one-shot HSE06 on r²SCAN+rVV10 orbitals and geometries run on freestanding Hf0.5Zr0.5O2 membrane with (010) faces and 6 cation layers, derived from the polar oIII polymorph (Pca2_1), polar axis c, Hf and Zr in alternate planes, 2×1 cell, bare, doped with 1 La for Hf and 1 interstitial H per 53 Å² cell, dopants in the outermost cation layer (remark: the same calculation in r2SCAN+rVV10 missed its lab check; the doped film is only metastable with the dopants in the middle; includes a lasting rearrangement of the host with the dopants in the middle) finished: segregation energy from the film's middle (negative if favorable) = -1.787 eV per La
r²SCAN on r²SCAN+rVV10 geometries run on unsupported (101) thin film of I41/amd anatase TiO2 with a thickness of 6 metal-atom layers, 2×1 cell, bare, doped with 2 La for Ti and 1 O vacancy per 39 Å² cell, dopants in the second cation layer (remark: the same calculation in r2SCAN+rVV10 missed its lab check) finished: segregation energy from the film's middle (negative if favorable) = -0.011 eV per La
r²SCAN+rVV10 run on freestanding ZrO2 membrane with (001) faces and 6 cation layers, derived from the polar oIII polymorph (Pca2_1), polar axis c, 1×2 cell, with 2 × (OH⁻ added on the positive face and H⁺ added on the negative face), doped with 2 La for Zr and 1 O vacancy per 53 Å² cell, dopants in the outermost cation layer at the polarization's positive face (remark: this method missed its lab check; the doped film is only metastable with the dopants in the middle; includes a rearrangement of a face with the dopants in the middle) finished: segregation energy from the film's middle (negative if favorable) = -0.870 eV per La
one-shot HSE06 on r²SCAN+rVV10 orbitals and geometries run on free-standing (111) slab of monoclinic (P21/c) HfO2 with 6 cation layers, bare, doped with 2 La for Hf and 1 O vacancy per 49 Å² cell, dopants in the outermost cation layer (remark: the same calculation in r2SCAN+rVV10 missed its lab check) finished: segregation energy from the film's middle (negative if favorable) = -1.709 eV per La
LDA on r²SCAN+rVV10 geometries run on free-standing α-Al2O3(0001) thin film (corundum, R-3c, 7 cation layers), indexed on a 4.8 × 4.8 × 13.0 Å cell, 2×2 cell, bare, doped with 1 La for Al per 78 Å² cell, dopants in the outermost cation layer (remark: the same calculation in r2SCAN+rVV10 missed its lab check) finished: segregation energy from the film's middle (negative if favorable) = -4.241 eV per La